{"formula": "polar orthorhombic (Pca21) ZrO2 with Ca on 3.12% of the cation sites and compensating vacancies on 1.56% of the O sites", "case": "(001) film biaxially strained by -1%, one Zr31CaO63 SQS, P reversal in 32 f.u., lowest path found, path unconstrained", "xc": "HSE06 on r²SCAN+rVV10 geometries", "remark": "not checked against measurements", "switching barrier [meV per formula unit]": 26.7}
{"formula": "Pca2_1 ZrO2:(La,Ge) with 6.25% La and 3.12% Ge on the cation sublattice and 1.56% charge-compensating V_O on the O sublattice", "case": "fully relaxed, one Zr29La2GeO63 SQS, lowest unconstrained polarization switching pathway found for 32 f.u.", "xc": "r2SCAN", "remark": "not checked against measurements; its saddle is one of uniform reversal", "switching barrier [meV per formula unit]": 20.4}
{"formula": "polar orthorhombic (Pca21) HfO2 with Y on 12.5% of the cation sites and F on 6.25% of the anion sites", "case": "stress-free, one quasi-random Hf28Y4O60F4 cell, uniform polarization reversal with oxygen crossing the cation planes, through Pbcm", "xc": "r²SCAN+rVV10", "remark": "not checked against measurements", "switching barrier [meV per formula unit]": 153.7, "energy of the reversed state relative to the start, with the dopants left in place [meV per formula unit]": 10.5, "spontaneous polarization (half the charge switched along c) [μC/cm²]": 63.7}
{"formula": "wurtzite GaN with Er on 16.7% of the cation sites", "case": "stress-free, one quasi-random Ga40Er8N48 cell, uniform polarization reversal through the layered hexagonal structure", "xc": "PBEsol", "remark": "not checked against measurements", "switching barrier [meV per formula unit]": 333.5, "energy of the reversed state relative to the start, with the dopants left in place [meV per formula unit]": 2.1, "spontaneous polarization (half the charge switched along c) [μC/cm²]": 121.5}
{"formula": "polar orthorhombic (Pca21) ZrO2 with Ge on 6.25% of the cation sites", "case": "(111) film at -2% biaxial strain, one quasi-random Zr30Ge2O64 cell, lowest unconstrained path found for polarization reversal in 32 formula units", "xc": "r2SCAN", "remark": "not checked against measurements; the path passes a structure below both polar states; its saddle is one of uniform reversal", "switching barrier [meV per formula unit]": 0.1}
{"formula": "polar orthorhombic (Pca21) Hf0.5Zr0.5O2 with Ga on 6.25% of the cation sites and compensating vacancies on 1.56% of the O sites", "case": "(001) film, -1% biaxial strain, Hf15Zr15Ga2O63 SQS cell, homogeneous polarization switching via Pbcm with O crossing the cation planes", "xc": "HSE06 on r²SCAN+rVV10 geometries", "remark": "not checked against measurements", "switching barrier [meV per formula unit]": 162.3}
{"formula": "polar orthorhombic (Pca21) HfO2 with Mg on 3.12% of the cation sites and compensating vacancies on 1.56% of the O sites", "case": "(001) film biaxially strained by 0%, one Hf31MgO63 SQS, P reversal in 32 f.u., lowest path found, path unconstrained", "xc": "PBEsol", "remark": "not checked against measurements; the path passes a structure below both polar states", "switching barrier [meV per formula unit]": 30.8}
{"formula": "polar orthorhombic (Pca21) ZrO2 with Ga on 6.25% of the cation sites and F on 3.12% of the anion sites", "case": "stress-free, one quasi-random Zr30Ga2O62F2 cell, uniform polarization reversal with oxygen crossing the cation planes, through Pbcm", "xc": "r2SCAN", "remark": "not checked against measurements", "switching barrier [meV per formula unit]": 131.4, "energy of the reversed state relative to the start, with the dopants left in place [meV per formula unit]": 0.2, "spontaneous polarization (half the charge switched along c) [μC/cm²]": 72.4}
{"formula": "polar orthorhombic (Pca21) Hf0.5Zr0.5O2 with Sc on 6.25% of the cation sites and compensating vacancies on 1.56% of the O sites", "case": "Hf15Zr15Sc2O63 SQS (one configuration), (001) film strained biaxially by +3%, collective polarization reversal with role reversal of polar and spacer layers", "xc": "HSE06 on r²SCAN+rVV10 geometries", "remark": "not checked against measurements; the path passes a structure below both polar states; probably an upper bound; may be too low, as this method's own top may lie elsewhere", "switching barrier [meV per formula unit]": 1.0}
{"formula": "Zn/O co-substituted wurtzite AlN (8.33% of cation sites Zn, 8.33% of anion sites O)", "case": "no applied stress, one quasirandom Al44Zn4N44O4 supercell, single-domain homogeneous reversal by way of the h-BN-type structure", "xc": "LDA", "remark": "not checked against measurements", "switching barrier [meV per formula unit]": 195.0, "energy of the reversed state relative to the start, with the dopants left in place [meV per formula unit]": 7.3}
{"formula": "polar orthorhombic (Pca21) ZrO2 with Gd on 6.25% of the cation sites and compensating vacancies on 1.56% of the O sites", "case": "Zr30Gd2O63 SQS (one configuration), (111) film strained biaxially by 0%, collective polarization reversal with role reversal of polar and spacer layers", "xc": "HSE06 on r²SCAN+rVV10 geometries", "remark": "not checked against measurements", "switching barrier [meV per formula unit]": 20.2}
{"formula": "polar orthorhombic (Pca21) Hf0.5Zr0.5O2 with Zn on 3.12% of the cation sites and compensating vacancies on 1.56% of the O sites", "case": "stress-free, one Zr16Hf15ZnO63 SQS, homogeneous ferroelectric reversal, oxygen shifting across the cation planes via the Pbcm phase", "xc": "PBEsol", "remark": "not checked against measurements", "switching barrier [meV per formula unit]": 143.7, "energy of the reversed state relative to the start, with the dopants left in place [meV per formula unit]": 0.6, "spontaneous polarization (half the charge switched along c) [μC/cm²]": 66.3}